Calculated properties

We ran LDA on SnY4S7 (P-3m1) (on the lattice of SnBi4S7) and found that its computed band gap is 1.37 eV.
When In₄Al₂N₅P (P3m1) is calculated with HSE06, the computed band gap is 0.00 eV.
When ScB2N3 (P63/m) (on the lattice of AlB2N3) is calculated with GW (G0W0@r2SCAN), the computed band gap is 3.09 eV.
We ran GGA-PBEsol on Mg2ZnO3 (P-3m1) and found that its shear modulus (Hill average) is 97.29 GPa, its Young's modulus (Hill average) is 244.9 GPa, its elastic constant C11 is 319.9 GPa, its elastic constant C12 is 99.14 GPa and its elastic constant C13 is 88.52 GPa.
When In₃GaAl₂Sb₆ (Cm) (Cm ordering, 50% unlike pairs) is calculated with PET-MAD-S 1.6 (machine-learned potential), the energy of formation is -0.23 eV per atom.
When η-Cu₂In (P6₃/mmc) is calculated with GGA-PBEsol, the volume is 14.7 Å³ per atom.
We ran HSE12s+SOC on HfTa₂N (P4/nmm) and found that its volume is 15.1 Å³ per atom.
When WPt₇ (Fm3̄m) is calculated with PBEsol+SOC, the computed band gap is 0.00 eV.
When K2PbCl4 (C2/m) (+1.6% biaxial strain in the (001) plane) is calculated with r2SCANh, the computed smallest direct gap is 4.442 eV.
We ran GGA-PBEsol on K₂Hf₂O₅ (C2/m) (remark: doubtful: two programs disagree under PBEsol) and found that its median energy of the optical transitions is 8.782 eV.
When Sr₂CoNbO₆ (Fm3̄m) is calculated with LAK (remark: doubtful: it includes the strain energy of another functional's geometry), the energy of formation is -2.85 eV per atom.
We ran r²SCAN on Hg₃S₂Se (I4̄m2) and found that its volume is 27.3 Å³ per atom.